Computed values

| formula | symmetry | system | theory | result |
|---|---|---|---|---|
| Ca3GeN3 | R-3 | - | r²SCAN+rVV10 | net magnetic moment μ 0.00 μ_B/atom |
| Ag2Zn2TeO6 | C2/m | - | hybrid DFT (HSE06) | calculated direct gap Eg^dir 2.27 eV; bandgap calculated with spin–orbit coupling (SOC) 2.12 eV |
| Zr2Cu2In | P4/mbm | no spin | DFT (r2SCAN) | volume 18.0 Å3/atom |
| La5Ir2 | C2/c | - | DFT (r2SCAN) | D_calc 8.36 g/cm³; decomposition energy ΔEd (compound minus competing phases) -2 meV atom⁻¹; atomisation energy per atom 5.45 eV/atom; N(EF) 1.02 per eV per atom |
| Ag2MgGeO4 | I-4 | neutral O vacancy | r²SCAN with the RPA's correction | O vacancy formation energy with RPA correction 3.43 eV |
| Ba4Ti3O10 | Cmce | (010) face | r²SCAN+rVV10 | ionisation energy 3.81 eV |
| V4GaC3 | P63/mmc | - | DFT (PBEsol) | K0 241 GPa |
| Sc5ZrN4 | C2/m | - | DFT (r2SCAN) | formation energy -1.70 eV/atom |